DFT results

the ScI2 + OH dissociation channel of the isolated ScI2(OH) molecule was studied in CCSD(T)//ωB97X-D3(BJ) (remark: not checked against measurements), where its bond dissociation energy at 0 K equals 5.76 eV. O atom loss from gaseous TeOF2 to form TeF2 was studied in ωB97M-V//ωB97X-D3(BJ) (remark: not checked against measurements), where its bond dissociation energy at 0 K equals 4.21 eV. Within B2GP-PLYP-D3(BJ)//ωB97X-D3(BJ), the gas-phase dissociation GeCl4(NHMe2) → GeCl3(NHMe2) + Cl (remark: not checked against measurements) is found to have a bond dissociation energy at 0 K of 3.25 eV. Within CCSD(T)//ωB97X-D3(BJ), the gas-phase dissociation RuEt(CO)2 → RuEt(CO) + CO (remark: not checked against measurements) is found to have a bond dissociation energy at 0 K of 1.82 eV. Within B2GP-PLYP-D3(BJ)//ωB97X-D3(BJ), Br atom loss from gaseous PClBr2 to form PClBr (remark: not checked against measurements) is found to have a bond dissociation energy at 0 K of 2.54 eV. Within B2GP-PLYP-D3(BJ)//ωB97X-D3(BJ), the gas-phase dissociation Ti(OtBu) → Ti + OtBu (remark: not checked against measurements; a ground state's spin is unsure; spin-contaminated) is found to have a bond dissociation energy at 0 K of 3.98 eV. Within CCSD(T)//ωB97X-D3(BJ), the gas-phase dissociation ZrCpCl2 → ZrCpCl + Cl (remark: not checked against measurements) is found to have a bond dissociation energy at 0 K of 5.14 eV. Within PBE0-D3(BJ)//ωB97X-D3(BJ), the Rh(CO) + NO dissociation channel of the isolated Rh(CO)(NO) molecule (remark: not checked against measurements) is found to have a bond dissociation energy at 0 K of 2.30 eV. Br atom loss from gaseous LaBr2 to form LaBr was studied in r²SCAN-D4//ωB97X-D3(BJ) (remark: not checked against measurements; a ground state's spin is unsure), where its bond dissociation energy at 0 K equals 4.59 eV. the IrF2 + NH2 dissociation channel of the isolated IrF2(NH2) molecule was studied in PBE0-D3(BJ)//ωB97X-D3(BJ) (remark: not checked against measurements), where its bond dissociation energy at 0 K equals 2.64 eV. the gas-phase dissociation GaEt2 → GaEt + C2H5 was studied in B2GP-PLYP-D3(BJ)//ωB97X-D3(BJ) (remark: not checked against measurements), where its bond dissociation energy at 0 K equals 1.23 eV. the gas-phase dissociation Mo(NtBu)2(OH) → Mo(NtBu)2 + OH was studied in B2GP-PLYP-D3(BJ)//ωB97X-D3(BJ) (remark: not checked against measurements; a ground state's spin is unsure), where its bond dissociation energy at 0 K equals 4.87 eV. the gas-phase dissociation BMe(NEtMe) → B(NEtMe) + CH3 was studied in r²SCAN-D4//ωB97X-D3(BJ) (remark: not checked against measurements), where its bond dissociation energy at 0 K equals 3.08 eV. Within PBE0-D3(BJ)//ωB97X-D3(BJ), the gas-phase dissociation SnCl2(NMe2) → SnCl2 + NMe2 (remark: not checked against measurements) is found to have a bond dissociation energy at 0 K of 1.05 eV. the SnH2 + AsH3 dissociation channel of the isolated SnH2(AsH3) molecule was studied in CCSD(T)//ωB97X-D3(BJ) (remark: not checked against measurements), where its bond dissociation energy at 0 K equals 0.47 eV. H atom loss from gaseous GaH2(OH2) to form GaH(OH2) was studied in CCSD(T)//ωB97X-D3(BJ) (remark: not checked against measurements), where its bond dissociation energy at 0 K equals 1.77 eV.